Relaxed structures from a DFT study of Re on Zr's site in HfZrO4 (P-1)

They can include metastable forms and reference structures, such as a clean host or a free molecule. Learned potentials proposed many of the starting structures, and made any amorphous part.

A periodic cell (Hf24O96ReZr23, atomic moments summing to 2.9 μB), relaxed in r2SCAN:
144
Lattice="4.2063 -10.4216 -5.2528 -4.2767 -10.3946 5.2606 -6.9153 -0.0147 -10.4522" pbc="T T T"
Zr -3.616 -10.651 -14.177
O -2.473 -9.122 -12.922
O -4.324 -11.308 -12.277
O -4.308 -6.105 -12.262
Re -0.853 -10.306 -12.188
Hf -3.144 -12.782 -11.541
Hf -3.121 -7.638 -11.527
O -4.868 -13.88 -11.263
O -4.872 -8.681 -11.263
O -6.736 -16.903 -10.56
O -6.718 -11.698 -10.566
O -1.573 -11.598 -10.62
O -6.719 -6.495 -10.566
O -6.689 -1.29 -10.56
O -2.18 -9.016 -10.207
O -3.931 -17.362 -9.651
O -3.891 -12.151 -9.654
O -3.933 -6.914 -9.66
Hf -5.654 -18.421 -9.353
Hf -5.619 -13.228 -9.368
Hf -0.518 -8.076 -9.386
Hf -5.622 -8.021 -9.366
Hf -5.581 -2.835 -9.381
Zr -2.708 -10.601 -8.955
Zr -7.868 -15.845 -8.913
Zr -2.73 -15.841 -8.943
Zr -7.848 -10.637 -8.924
Zr -7.834 -5.43 -8.925
Zr -2.697 -5.446 -8.947
O -4.462 -14.747 -8.659
O 0.689 -9.555 -8.667
O -4.469 -9.539 -8.654
O -4.419 -4.326 -8.652
O -1.133 -11.776 -7.976
O -1.124 -6.589 -7.968
O -6.29 -16.992 -7.942
O -6.263 -11.772 -7.947
O -6.253 -6.556 -7.948
O -6.163 -1.348 -7.949
O -6.765 -14.264 -7.713
O -1.642 -14.27 -7.732
O -1.605 -9.077 -7.688
O -6.764 -9.05 -7.71
O -6.732 -3.826 -7.721
O -3.473 -16.516 -7.035
O -8.569 -11.289 -7.004
O -3.436 -11.286 -7.021
O 1.7 -11.303 -7.04
O -8.558 -6.083 -7.005
O -3.422 -6.082 -7.018
Zr -5.189 -15.397 -6.733
Zr -5.16 -10.184 -6.749
Zr -0.028 -10.199 -6.747
Zr -5.15 -4.977 -6.741
Hf -2.342 -18.048 -6.321
Hf -7.395 -12.801 -6.301
Hf -2.271 -12.8 -6.327
Hf -7.387 -7.59 -6.298
Hf -2.251 -7.598 -6.313
O -4.08 -19.175 -6.048
O -9.112 -13.875 -6.007
O -3.986 -13.885 -6.03
O -9.101 -8.674 -5.993
O -3.974 -8.665 -6.026
O 1.168 -8.684 -6.038
O -3.952 -3.461 -6.032
O -0.742 -16.919 -5.357
O -5.85 -16.875 -5.325
O -5.817 -11.691 -5.332
O -0.701 -11.701 -5.349
O -5.819 -6.474 -5.329
O -0.68 -6.491 -5.345
O -1.181 -14.354 -5.117
O -6.312 -14.327 -5.093
O -6.29 -9.132 -5.099
O -1.156 -9.135 -5.099
O -6.269 -3.897 -5.1
O -1.14 -3.936 -5.118
O -3.069 -17.383 -4.449
O -3.017 -12.159 -4.416
O 2.112 -12.159 -4.436
O -8.146 -12.132 -4.401
O -3.004 -6.947 -4.411
O 2.128 -6.944 -4.444
O -2.969 -1.754 -4.416
Hf -4.73 -13.241 -4.13
Hf 0.386 -13.236 -4.15
Hf -4.721 -8.017 -4.125
Hf 0.41 -8.022 -4.144
Hf -4.701 -2.797 -4.134
Zr -1.854 -15.866 -3.724
Zr -6.901 -10.646 -3.71
Zr -1.826 -10.637 -3.706
Zr -1.812 -5.426 -3.702
O -3.574 -14.758 -3.429
O 1.561 -14.738 -3.438
O -8.655 -9.518 -3.398
O -3.559 -9.537 -3.42
O 1.587 -9.53 -3.438
O -3.547 -4.324 -3.426
O -0.261 -16.973 -2.735
O -5.365 -11.776 -2.713
O -0.241 -11.77 -2.734
O -5.371 -6.571 -2.712
O -0.227 -6.564 -2.731
O -0.761 -19.464 -2.485
O -5.867 -14.263 -2.472
O -0.751 -14.263 -2.5
O -5.866 -9.069 -2.478
O -0.722 -9.057 -2.491
O -0.708 -3.854 -2.499
O -2.57 -16.507 -1.801
O -7.648 -11.294 -1.763
O -2.544 -11.285 -1.785
O -2.538 -6.081 -1.789
Zr -4.289 -15.4 -1.502
Zr 0.84 -15.38 -1.52
Zr -4.272 -10.186 -1.492
Zr 0.858 -10.184 -1.517
Zr -4.272 -4.987 -1.503
Zr 0.886 -4.995 -1.524
Hf -1.394 -18.002 -1.075
Hf -1.375 -12.801 -1.081
Hf -1.364 -7.591 -1.081
Hf -1.342 -2.394 -1.082
Hf -6.491 -12.815 -1.047
O -3.096 -13.877 -0.793
O -3.081 -8.669 -0.79
O -3.064 -3.47 -0.793
O -4.928 -11.688 -0.089
O -0.302 -19.527 0.144
O -0.278 -14.328 0.121
O -5.409 -9.132 0.14
O -0.277 -9.125 0.12
O -0.243 -3.925 0.113
O -2.125 -12.146 0.82
O -2.121 -6.933 0.817
Hf -3.844 -13.217 1.113
Hf -3.839 -8.013 1.105
Zr -6.069 -10.624 1.552
O -2.677 -14.729 1.817
O -2.666 -9.524 1.817
O -4.476 -11.757 2.53
Zr -3.381 -10.173 3.74

A periodic cell (Hf24O96ReZr23, charge +2, atomic moments summing to 1 μB), relaxed in r2SCAN with forces of up to 0.12 eV/Å left:
144
Lattice="4.2063 -10.4216 -5.2528 -4.2767 -10.3946 5.2606 -6.9153 -0.0147 -10.4522" pbc="T T T"
Zr -3.629 -10.673 -14.193
O -2.409 -9.141 -12.885
O -4.335 -11.313 -12.287
O -4.317 -6.087 -12.26
Re -0.916 -10.166 -12.014
Hf -3.154 -12.797 -11.578
Hf -3.174 -7.587 -11.542
O -4.865 -13.882 -11.277
O -4.855 -8.697 -11.265
O -1.499 -11.606 -10.691
O -6.731 -16.909 -10.567
O -6.714 -11.704 -10.574
O -6.704 -6.498 -10.572
O -6.691 -1.293 -10.564
O -1.989 -9.2 -10.436
O -3.854 -12.174 -9.674
O -3.879 -6.976 -9.655
O -3.923 -17.382 -9.649
Hf -5.655 -18.402 -9.386
Hf -5.62 -13.235 -9.38
Hf -5.625 -8.031 -9.369
Hf -5.59 -2.813 -9.378
Hf -0.502 -8.016 -9.35
Zr -2.729 -15.837 -8.952
Zr -7.88 -15.836 -8.931
Zr -7.848 -10.645 -8.932
Zr -2.722 -10.642 -8.944
Zr -7.836 -5.433 -8.94
Zr -2.703 -5.433 -8.943
O -4.462 -14.758 -8.663
O -4.436 -9.542 -8.668
O 0.681 -9.537 -8.699
O -4.429 -4.335 -8.668
O -6.253 -11.778 -7.96
O -1.144 -11.782 -8.006
O -6.246 -6.558 -7.958
O -1.12 -6.575 -7.965
O -6.317 -17.014 -7.949
O -6.171 -1.286 -7.928
O -1.638 -9.056 -7.761
O -6.761 -14.271 -7.72
O -1.643 -14.281 -7.737
O -6.741 -9.056 -7.721
O -6.727 -3.813 -7.739
O 1.684 -11.297 -7.054
O -3.483 -16.551 -7.048
O -8.563 -11.295 -7.009
O -3.437 -11.3 -7.036
O -8.556 -6.089 -7.01
O -3.425 -6.082 -7.027
Zr -5.164 -10.199 -6.75
Zr -0.04 -10.199 -6.77
Zr -5.157 -4.988 -6.754
Zr -5.189 -15.406 -6.741
Hf -2.24 -17.994 -6.343
Hf -7.398 -12.808 -6.309
Hf -2.278 -12.818 -6.324
Hf -7.383 -7.594 -6.312
Hf -2.263 -7.599 -6.314
O -4.097 -19.185 -6.085
O 1.157 -8.686 -6.056
O -9.118 -13.868 -5.999
O -3.995 -13.899 -6.027
O -9.078 -8.706 -5.969
O -3.986 -8.673 -6.033
O -3.951 -3.475 -6.039
O -0.728 -16.903 -5.361
O -0.718 -11.699 -5.366
O -0.689 -6.482 -5.351
O -5.85 -16.916 -5.329
O -5.829 -11.694 -5.331
O -5.827 -6.478 -5.334
O -6.314 -14.343 -5.099
O -1.186 -14.349 -5.12
O -6.305 -9.141 -5.098
O -1.171 -9.138 -5.132
O -6.265 -3.892 -5.114
O -1.162 -3.913 -5.133
O -3.065 -17.39 -4.472
O 2.122 -6.942 -4.453
O -3.043 -12.156 -4.423
O 2.104 -12.153 -4.448
O -8.151 -12.125 -4.389
O -3.011 -6.949 -4.42
O -2.981 -1.739 -4.434
Hf 0.378 -13.234 -4.154
Hf 0.403 -8.024 -4.158
Hf -4.751 -13.235 -4.131
Hf -4.722 -8.021 -4.138
Hf -4.686 -2.826 -4.134
Zr -1.857 -15.85 -3.717
Zr -6.941 -10.624 -3.719
Zr -1.839 -10.636 -3.719
Zr -1.806 -5.432 -3.711
O -3.586 -14.754 -3.435
O 1.559 -14.738 -3.447
O -3.588 -9.548 -3.427
O 1.6 -9.513 -3.438
O -3.538 -4.324 -3.429
O -8.736 -9.56 -3.29
O -0.266 -16.973 -2.741
O -5.49 -11.76 -2.688
O -0.251 -11.766 -2.746
O -5.358 -6.57 -2.712
O -0.225 -6.563 -2.738
O -0.758 -19.466 -2.485
O -5.877 -14.258 -2.477
O -0.757 -14.263 -2.507
O -5.901 -9.064 -2.475
O -0.733 -9.059 -2.51
O -0.716 -3.849 -2.511
O -2.578 -16.507 -1.811
O -2.567 -11.295 -1.801
O -2.532 -6.08 -1.797
O -7.875 -11.257 -1.723
Zr -4.29 -15.386 -1.501
Zr 0.839 -15.385 -1.534
Zr -4.275 -10.184 -1.498
Zr 0.848 -10.188 -1.534
Zr -4.252 -4.971 -1.506
Zr 0.864 -4.974 -1.526
Hf -1.402 -18.003 -1.082
Hf -1.38 -12.796 -1.089
Hf -1.362 -7.594 -1.09
Hf -1.345 -2.389 -1.095
Hf -6.512 -12.827 -1.033
O -3.098 -13.876 -0.793
O -3.09 -8.668 -0.796
O -3.067 -3.457 -0.8
O -4.948 -11.676 -0.098
O -0.273 -14.33 0.112
O -5.42 -9.117 0.132
O -0.268 -9.128 0.11
O -0.252 -3.92 0.106
O -0.3 -19.528 0.156
O -2.13 -12.138 0.808
O -2.116 -6.935 0.808
Hf -3.846 -13.208 1.105
Hf -3.827 -8.016 1.11
Zr -6.063 -10.615 1.554
O -2.683 -14.721 1.814
O -2.655 -9.518 1.823
O -4.48 -11.753 2.525
Zr -3.379 -10.182 3.735

A periodic cell (Hf24O96ReZr23, charge -5), relaxed in r2SCAN with forces of up to 0.18 eV/Å left:
144
Lattice="4.2063 -10.4216 -5.2528 -4.2767 -10.3946 5.2606 -6.9153 -0.0147 -10.4522" pbc="T T T"
Zr -3.49 -10.638 -14.144
O -2.775 -9.051 -12.937
O -4.32 -11.311 -12.264
O -4.32 -6.128 -12.258
Hf -3.113 -12.76 -11.514
Hf -3.1 -7.642 -11.5
O -4.894 -13.835 -11.272
O -4.891 -8.682 -11.237
O -6.79 -16.829 -10.569
O -6.735 -11.691 -10.597
O -6.708 -6.494 -10.574
O -6.655 -1.288 -10.547
O -1.644 -11.766 -10.448
O -2.183 -9.034 -10.175
O -3.971 -17.457 -9.633
O -3.971 -12.115 -9.648
O -3.941 -6.919 -9.638
Hf -5.626 -13.243 -9.373
Hf -0.495 -8.104 -9.402
Hf -5.571 -2.824 -9.357
Hf -5.634 -8.042 -9.346
Hf -5.609 -18.656 -9.116
Zr -2.749 -15.908 -8.98
Zr -7.865 -10.691 -8.985
Zr -7.837 -15.879 -8.912
Zr -2.69 -10.635 -8.942
Zr -7.795 -5.42 -8.888
Zr -2.706 -5.446 -8.931
O -4.473 -14.773 -8.682
O 0.702 -9.572 -8.653
O -4.47 -9.535 -8.629
O -4.443 -4.364 -8.649
O -6.268 -11.798 -7.984
O -6.257 -6.596 -7.964
O -1.137 -6.592 -7.96
O -6.279 -16.975 -7.892
O -1.1 -11.781 -7.911
O -6.159 -1.387 -7.898
O -6.762 -14.287 -7.705
O -1.652 -14.267 -7.735
O -6.812 -9.127 -7.718
O -1.579 -9.091 -7.67
O -6.722 -3.828 -7.707
Re -5.105 -20.412 -7.306
O -9.496 -8.198 -7.174
O -8.569 -11.347 -7.074
O -3.452 -16.504 -7.033
O -3.427 -11.301 -7.019
O 1.709 -11.312 -7.025
O -3.429 -6.1 -7
O -8.432 -5.915 -6.896
Zr -5.178 -15.412 -6.725
Zr -5.184 -10.199 -6.721
Zr -0.005 -10.204 -6.728
Zr -5.197 -5.03 -6.712
Hf -2.322 -18.05 -6.289
Hf -7.38 -12.806 -6.307
Hf -2.271 -12.807 -6.308
Hf -7.698 -7.788 -6.297
Hf -2.237 -7.607 -6.305
O -4.043 -19.085 -6.01
O -9.115 -13.9 -6.011
O -3.977 -13.893 -6.033
O -3.914 -8.713 -6.015
O 1.183 -8.679 -6.035
O -3.987 -3.471 -6.038
O -5.785 -11.761 -5.43
O -5.836 -16.876 -5.296
O -0.726 -16.895 -5.332
O -0.694 -11.698 -5.323
O -5.827 -6.503 -5.314
O -0.674 -6.494 -5.348
O -8.7 -9.404 -5.228
O -6.317 -14.353 -5.091
O -1.174 -14.338 -5.112
O -6.216 -9.116 -5.128
O -1.142 -9.144 -5.085
O -6.3 -3.963 -5.092
O -1.14 -3.948 -5.113
O -3.064 -17.36 -4.411
O -8.128 -12.198 -4.415
O 2.136 -12.165 -4.427
O -3.024 -12.148 -4.405
O 2.132 -6.964 -4.429
O -2.997 -6.949 -4.415
O -2.971 -1.762 -4.399
Hf 0.422 -13.231 -4.151
Hf -4.803 -13.163 -4.117
Hf -4.748 -8.033 -4.147
Hf 0.43 -8.041 -4.142
Hf -4.725 -2.786 -4.14
Zr -1.859 -15.857 -3.709
Zr -1.83 -10.638 -3.684
Zr -7.342 -10.413 -3.659
Zr -1.817 -5.426 -3.708
O 1.566 -9.565 -3.457
O 1.559 -14.769 -3.45
O -3.597 -14.723 -3.427
O -3.532 -9.514 -3.393
O -3.546 -4.347 -3.424
O -0.305 -16.946 -2.727
O -5.341 -11.756 -2.693
O -0.243 -11.779 -2.736
O -5.357 -6.553 -2.719
O -0.235 -6.579 -2.737
O -0.806 -19.497 -2.477
O -0.74 -14.263 -2.497
O -5.912 -14.246 -2.475
O -0.723 -9.058 -2.483
O -5.866 -9.025 -2.482
O -0.704 -3.87 -2.484
O -2.593 -16.5 -1.783
O -2.538 -11.27 -1.752
O -2.528 -6.064 -1.775
O -7.66 -11.206 -1.73
Zr -4.312 -15.384 -1.517
Zr 0.865 -15.389 -1.493
Zr -4.314 -10.175 -1.498
Zr 0.888 -10.18 -1.538
Zr -4.282 -4.991 -1.502
Zr 0.893 -5.004 -1.521
Hf -1.338 -17.999 -1.066
Hf -1.38 -12.821 -1.094
Hf -6.56 -12.716 -1.089
Hf -1.374 -7.595 -1.077
Hf -1.309 -2.373 -1.06
O -3.112 -13.879 -0.812
O -3.092 -8.622 -0.79
O -3.058 -3.463 -0.797
O -4.928 -11.693 -0.071
O -0.253 -19.489 0.112
O -0.282 -14.317 0.125
O -0.288 -9.13 0.115
O -0.237 -3.925 0.133
O -5.392 -9.122 0.16
O -2.075 -12.288 0.822
O -2.065 -6.94 0.848
Hf -3.855 -13.239 1.117
Hf -3.716 -8.057 1.247
Zr -6.026 -10.622 1.563
O -2.814 -9.857 1.551
O -2.691 -14.776 1.804
O -4.476 -11.795 2.556
Zr -3.259 -10.095 3.737

A periodic cell (Hf12O48ReZr11, charge -1, atomic moments summing to 1.9 μB), relaxed in r2SCAN with forces of up to 0.16 eV/Å left:
72
Lattice="-6.0065 5.1987 -5.2178 -6.0416 -5.2094 -5.2139 -3.3502 0.0228 10.493" pbc="T T T"
O -8.475 -0.893 -7.012
Re -10.232 0.132 -6.932
Hf -7.36 -2.396 -6.307
Hf -7.415 2.767 -6.296
O -9.102 1.677 -6.022
O -10.907 -1.199 -5.327
O -6.271 -3.939 -5.118
O -6.246 1.256 -5.106
O -11.514 1.412 -4.936
O -8.088 -1.766 -4.4
O -8.11 3.442 -4.424
Hf -9.834 -2.795 -4.127
Hf -9.83 2.345 -4.135
Zr -12.028 -0.182 -3.691
Zr -6.921 -0.234 -3.689
O -8.641 0.86 -3.393
O -10.458 -1.356 -2.699
O -5.322 -1.363 -2.72
O -5.278 3.799 -2.734
O -5.919 -3.857 -2.516
O -5.822 1.353 -2.486
O -10.923 1.337 -2.413
O -12.777 -0.875 -1.763
O -7.623 -0.891 -1.776
O -2.511 -0.878 -1.804
O -7.626 4.318 -1.804
Zr -14.51 0.216 -1.468
Zr -9.33 0.226 -1.47
Zr -4.236 0.231 -1.51
Hf -6.429 -2.429 -1.06
Hf -6.419 2.86 -1.063
O -8.198 -3.467 -0.788
O -8.147 1.752 -0.773
O -3.054 1.756 -0.817
O -10.036 -1.273 -0.079
O -4.896 -1.243 -0.107
O -5.364 1.314 0.132
O -10.473 1.285 0.172
O -12.357 -1.725 0.841
O -7.259 -1.685 0.813
O -7.191 3.496 0.819
Hf -8.931 -2.82 1.106
Hf -8.906 2.408 1.118
Zr -6.026 -0.22 1.53
Zr -0.877 -0.218 1.525
Zr -11.131 -0.226 1.564
O -7.788 -4.32 1.839
O -12.893 0.886 1.813
O -7.745 0.905 1.837
O -2.648 0.865 1.777
O -9.547 -1.352 2.527
O -4.456 -1.363 2.504
O -9.56 3.855 2.525
O -4.932 1.367 2.747
O -10.089 -3.841 2.765
O -10.06 1.36 2.77
O -6.749 -0.874 3.454
Zr -8.479 0.234 3.746
Zr -3.346 0.23 3.704
Hf -5.578 -2.385 4.169
Hf -5.563 2.837 4.156
O -7.272 1.743 4.448
O -7.297 -3.46 4.46
O -4.004 -1.268 5.124
O -9.117 -1.271 5.162
O -9.136 3.927 5.153
O -4.475 1.288 5.358
O -6.324 -1.736 6.069
Hf -8.032 2.389 6.34
Hf -8.068 -2.792 6.359
Zr -5.13 -0.211 6.771
O -6.865 0.881 7.05

A periodic cell (Hf24O96ReZr23, charge -1, atomic moments summing to 2 μB), relaxed in r2SCAN:
144
Lattice="4.2063 -10.4216 -5.2528 -4.2767 -10.3946 5.2606 -6.9153 -0.0147 -10.4522" pbc="T T T"
Zr -3.575 -10.643 -14.156
O -2.579 -9.071 -12.994
O -4.325 -11.303 -12.263
O -4.303 -6.1 -12.261
Re -0.888 -10.288 -12.194
Hf -3.128 -12.777 -11.544
Hf -3.108 -7.646 -11.541
O -4.865 -13.879 -11.263
O -4.876 -8.678 -11.261
O -6.737 -16.897 -10.556
O -6.719 -11.696 -10.562
O -1.573 -11.631 -10.591
O -6.712 -6.492 -10.564
O -6.678 -1.289 -10.565
O -2.178 -9.02 -10.214
O -3.902 -12.149 -9.655
O -3.929 -6.915 -9.657
O -3.928 -17.362 -9.644
Hf -5.615 -13.227 -9.369
Hf -0.498 -8.077 -9.403
Hf -5.614 -8.024 -9.364
Hf -5.586 -2.84 -9.372
Hf -5.664 -18.425 -9.347
Zr -2.701 -10.608 -8.96
Zr -7.861 -15.842 -8.912
Zr -2.729 -15.842 -8.94
Zr -7.847 -10.636 -8.922
Zr -7.827 -5.434 -8.919
Zr -2.695 -5.447 -8.948
O -4.458 -14.743 -8.659
O 0.693 -9.559 -8.657
O -4.421 -4.336 -8.654
O -4.47 -9.543 -8.649
O -1.123 -11.774 -7.962
O -1.12 -6.584 -7.968
O -6.188 -1.409 -7.955
O -6.27 -16.968 -7.942
O -6.261 -11.77 -7.947
O -6.249 -6.565 -7.942
O -6.764 -14.258 -7.711
O -1.638 -14.262 -7.73
O -6.762 -9.056 -7.704
O -1.6 -9.08 -7.689
O -6.732 -3.859 -7.711
O -3.458 -16.491 -7.025
O -8.567 -11.284 -7.002
O -3.435 -11.284 -7.015
O 1.708 -11.299 -7.037
O -8.554 -6.083 -6.999
O -3.414 -6.089 -7.017
Zr -5.184 -15.393 -6.733
Zr -5.162 -10.188 -6.737
Zr -0.021 -10.199 -6.743
Zr -5.144 -4.979 -6.735
Hf -2.347 -18.05 -6.308
Hf -7.397 -12.796 -6.297
Hf -2.267 -12.796 -6.321
Hf -7.387 -7.596 -6.291
Hf -2.242 -7.603 -6.311
O -4.034 -19.141 -6.022
O -9.111 -13.877 -6.014
O -3.984 -13.875 -6.029
O -9.105 -8.667 -6.001
O -3.97 -8.668 -6.026
O 1.169 -8.673 -6.041
O -3.954 -3.463 -6.031
O -5.842 -16.871 -5.326
O -0.725 -16.909 -5.347
O -5.822 -11.693 -5.322
O -0.695 -11.698 -5.342
O -5.815 -6.479 -5.327
O -0.676 -6.492 -5.345
O -6.309 -14.327 -5.094
O -1.176 -14.346 -5.116
O -6.291 -9.13 -5.092
O -1.152 -9.138 -5.098
O -6.268 -3.907 -5.095
O -1.13 -3.944 -5.113
O -3.049 -17.366 -4.427
O -3.012 -12.154 -4.413
O 2.118 -12.161 -4.433
O -8.151 -12.141 -4.404
O -2.999 -6.948 -4.409
O 2.136 -6.95 -4.437
O -2.963 -1.76 -4.411
Hf -4.73 -13.234 -4.128
Hf 0.399 -13.23 -4.149
Hf -4.722 -8.018 -4.125
Hf 0.417 -8.029 -4.141
Hf -4.703 -2.792 -4.136
Zr -1.842 -15.854 -3.717
Zr -6.928 -10.647 -3.681
Zr -1.821 -10.635 -3.699
Zr -1.809 -5.426 -3.704
O -3.568 -14.749 -3.426
O 1.564 -14.744 -3.437
O 1.57 -9.551 -3.448
O -8.686 -9.524 -3.429
O -3.551 -9.533 -3.42
O -3.544 -4.329 -3.426
O -0.253 -16.971 -2.73
O -5.338 -11.771 -2.718
O -0.239 -11.772 -2.729
O -5.362 -6.561 -2.719
O -0.222 -6.564 -2.729
O -0.761 -19.458 -2.495
O -5.866 -14.259 -2.477
O -0.742 -14.259 -2.494
O -5.856 -9.058 -2.485
O -0.726 -9.053 -2.487
O -0.705 -3.851 -2.496
O -2.562 -16.491 -1.791
O -7.616 -11.292 -1.768
O -2.539 -11.281 -1.779
O -2.532 -6.078 -1.785
Zr -4.293 -15.396 -1.502
Zr 0.847 -15.378 -1.514
Zr -4.276 -10.185 -1.497
Zr 0.865 -10.182 -1.522
Zr -4.271 -4.986 -1.503
Zr 0.888 -4.991 -1.524
Hf -1.389 -17.997 -1.077
Hf -6.498 -12.793 -1.057
Hf -1.373 -12.797 -1.078
Hf -1.36 -7.59 -1.077
Hf -1.337 -2.388 -1.075
O -3.093 -13.874 -0.791
O -3.078 -8.666 -0.792
O -3.06 -3.467 -0.795
O -4.917 -11.685 -0.085
O -0.302 -19.527 0.113
O -0.276 -14.326 0.122
O -5.391 -9.13 0.142
O -0.275 -9.124 0.124
O -0.243 -3.927 0.119
O -2.121 -12.148 0.825
O -2.113 -6.936 0.821
Hf -3.846 -13.217 1.114
Hf -3.834 -8.01 1.106
Zr -6.068 -10.623 1.547
O -2.675 -14.732 1.816
O -2.663 -9.525 1.813
O -4.476 -11.755 2.528
Zr -3.384 -10.169 3.737

A periodic cell (Hf12O48ReZr11, charge -3), relaxed in r2SCAN with forces of up to 0.25 eV/Å left:
72
Lattice="-6.0065 5.1987 -5.2178 -6.0416 -5.2094 -5.2139 -3.3502 0.0228 10.493" pbc="T T T"
Re -10.16 0.117 -7.17
O -8.527 -1.035 -6.799
Hf -7.315 -2.446 -6.265
Hf -7.402 2.791 -6.273
O -9.101 1.726 -6.069
O -10.91 -1.253 -5.301
O -6.236 -3.951 -5.112
O -6.244 1.26 -5.092
O -11.519 1.424 -4.919
O -8.069 3.429 -4.402
O -8.031 -1.839 -4.298
Hf -9.799 2.33 -4.167
Hf -9.802 -2.815 -4.102
Zr -12.014 -0.195 -3.718
Zr -6.939 -0.221 -3.655
Zr -6.74 4.979 -3.604
O -8.657 0.839 -3.388
O -10.45 -1.362 -2.693
O -5.314 -1.326 -2.691
O -5.239 3.651 -2.674
O -5.918 -3.784 -2.508
O -5.839 1.294 -2.457
O -10.929 1.315 -2.414
O -12.752 -0.863 -1.759
O -2.502 -0.878 -1.813
O -7.573 4.316 -1.756
O -7.62 -0.877 -1.734
Zr -14.477 0.225 -1.474
Zr -4.226 0.225 -1.491
Zr -9.37 0.204 -1.416
Hf -6.422 -2.423 -1.037
Hf -6.393 2.831 -1.02
O -8.184 -3.466 -0.773
O -8.144 1.727 -0.758
O -3.013 1.685 -0.753
O -9.996 -1.331 -0.105
O -4.882 -1.249 -0.088
O -10.484 1.298 0.167
O -5.35 1.286 0.153
O -12.353 -1.767 0.83
O -7.252 -1.69 0.845
O -7.205 3.471 0.846
Hf -8.958 -2.783 1.128
Hf -8.934 2.367 1.119
Zr -6.009 -0.234 1.55
O -12.83 1.196 1.671
O -7.804 -4.345 1.808
Zr -11.405 -0.198 1.844
O -2.609 0.833 1.816
O -7.736 0.894 1.837
O -4.434 -1.39 2.514
O -9.561 3.841 2.533
O -9.528 -1.372 2.589
O -10.089 -3.857 2.769
O -10.051 1.359 2.815
O -4.903 1.36 2.758
O -6.719 -0.855 3.442
Zr -8.478 0.222 3.734
Zr -3.302 0.229 3.71
Hf -5.557 -2.399 4.173
Hf -5.538 2.845 4.175
O -7.335 -3.381 4.372
O -7.259 1.726 4.438
O -3.977 -1.269 5.132
O -9.138 -1.225 5.175
O -9.078 3.94 5.164
O -4.468 1.277 5.363
O -6.36 -1.609 5.99
Hf -8.11 -2.695 6.339
Hf -8.023 2.36 6.335
Zr -5.114 -0.212 6.768
O -6.849 0.895 7.084

A periodic cell (Hf12O48ReZr11, charge +3), relaxed in HSE06 with forces of up to 0.19 eV/Å left:
72
Lattice="-6.0065 5.1987 -5.2178 -6.0416 -5.2094 -5.2139 -3.3502 0.0228 10.493" pbc="T T T"
O -8.792 -0.795 -6.963
Re -10.26 0.252 -6.717
Hf -7.342 -2.451 -6.253
O -9.174 1.558 -6.114
O -10.848 -1.068 -5.515
O -11.307 1.241 -5.136
O -6.267 1.268 -5.123
O -6.286 -3.913 -5.045
O -8.122 3.433 -4.482
O -8.118 -1.703 -4.439
Hf -9.78 -2.854 -4.083
Hf -9.851 2.429 -4.052
Zr -6.934 -0.202 -3.696
Zr -12.084 -0.191 -3.636
O -8.644 0.908 -3.419
O -10.492 -1.342 -2.766
O -5.386 -1.39 -2.702
O -5.253 3.942 -2.706
O -10.96 1.371 -2.472
O -5.796 1.364 -2.502
O -5.695 -3.972 -2.32
O -7.652 4.275 -1.858
O -12.777 -0.879 -1.769
O -7.676 -0.872 -1.802
O -2.54 -0.942 -1.813
Zr -9.373 0.227 -1.515
Zr -4.225 0.214 -1.512
Zr -14.473 0.23 -1.442
Hf -6.474 2.798 -1.102
Hf -6.513 -2.337 -1.02
O -8.174 1.735 -0.788
O -3.037 1.736 -0.795
O -8.168 -3.5 -0.73
O -10.032 -1.259 -0.096
O -4.909 -1.259 -0.079
O -5.335 1.334 0.14
O -10.485 1.274 0.152
O -7.231 -1.701 0.836
O -7.126 3.493 0.784
O -12.337 -1.703 0.87
Hf -8.961 -2.804 1.141
Hf -8.897 2.407 1.103
Zr -0.928 -0.281 1.501
Zr -11.145 -0.187 1.508
Zr -6.036 -0.18 1.564
O -7.745 -4.281 1.886
O -7.753 0.903 1.862
O -2.556 0.913 1.85
O -12.976 0.812 1.979
O -4.452 -1.326 2.533
O -9.741 -1.329 2.575
O -9.538 3.855 2.552
O -10.051 -3.869 2.815
O -10.101 1.343 2.764
O -4.888 1.339 2.774
O -6.787 -0.885 3.444
Zr -8.476 0.241 3.755
Zr -3.331 0.225 3.756
Hf -10.62 2.849 4.149
Hf -5.585 -2.364 4.181
Hf -5.557 2.816 4.165
O -7.274 -3.501 4.534
O -7.283 1.739 4.482
O -9.125 -1.264 5.164
O -4.005 -1.257 5.152
O -9.134 3.945 5.16
O -4.46 1.289 5.395
O -6.312 -1.738 6.089
Hf -8.039 -2.745 6.352
Hf -7.994 2.401 6.358
Zr -5.124 -0.205 6.797
O -6.842 0.88 7.092
